DFT results

| Crystal | Symmetry | Theory | Remark | Bulk modulus [GPa] |
|---|---|---|---|---|
| Y₂CuSe | Cmcm, no. 63 | GGA-PBEsol | - | 79 |
| Pd₂AuSn₄ | R3̄m, no. 166 | GGA-PBEsol | - | 98 |
| Ti2RuNiSb2 | I-42d | GGA-PBEsol | - | 151 |
| YMnGe | P4/nmm, no. 129 | r²SCAN | doubtful | 84 |
| Y₂GaGe₂ | C2/m, no. 12 | r²SCAN | - | 80 |
| Zr3FeCu | C2/m | PET-OMat-S (machine-learned potential) | doubtful | 101 |
| SrAl2As2 | P63/mmc | MACE-MPA-0 (machine-learned potential) | - | 61 |
| CsMnBiCl6 | P312 | GGA-PBEsol | - | 15 |
| MoPd₈ | I4/mmm, no. 139 | MEAM (force field) | - | 210 |
| Hg₂Mg₅CdTe₈ | Pm, no. 6 | PET-OMat-S (machine-learned potential) | - | 35 |
| Co₈CuIrAl₁₀ | P2/m, no. 10 | SevenNet-l3i5 (machine-learned potential) | - | 183 |
| SrGa₂O₄ (strontium gallate) | Fd3̄m, no. 227 | MACE-MPA-0 (machine-learned potential) | - | 122 |
| Ta₃W₂Mo₃ | Immm, no. 71 | GGA-PBEsol | - | 266 |
| TiSn₃S₈ | P2/m, no. 10 | PET-OMAD-S+D3(BJ) (machine-learned potential) | doubtful: it relaxed to a cell whose proportions differ from the given one's by over 8% | 47 |
| Ni₈CuAu₂ | C2/m, no. 12 | PET-OMat-S (machine-learned potential) | - | 182 |
| PdZn₅ | Amm2, no. 38 | r²SCAN | - | 118 |
| Ti₂V₃Ir | R3̄m, no. 166 | r²SCAN | - | 198 |
| Ag₃AsO₄ (silver arsenate) | R3c, no. 161 | MACE-MPA-0 (machine-learned potential) | - | 56 |
| Sr₂AgPdNi₇Au | P6̄m2, no. 187 | MACE-MPA-0 (machine-learned potential) | - | 97 |
| A15 V₃Pt | - | r²SCAN | - | 236 |
| BaPtNiAl₅ | Imm2, no. 44 | GGA-PBEsol | - | 79 |
| Na₂TiF₆ (sodium hexafluorotitanate) | P3̄1m, no. 162 | GGA-PBEsol | - | 46 |
| SrTeH₆ | C2/m, no. 12 | SevenNet-0 (machine-learned potential) | - | 28 |
| Y₅ScP₂As₃Sb | Cm, no. 8 | r²SCAN | - | 80 |